Calculated properties

BaSrMgSb2 in Cmc21 by r2SCAN+rVV10 -> largest eigenvalue of κ<sub>lat</sub> (r2SCAN, phonon BTE, T = 300 K) 2.57 W/(m·K)
monoclinic ZnCd<sub>2</sub>Te<sub>3</sub> in Cc by r2SCAN+rVV10 -> largest eigenvalue of κ<sub>lat</sub> (r2SCAN, phonon BTE, T = 300 K) 4.24 W/(m·K)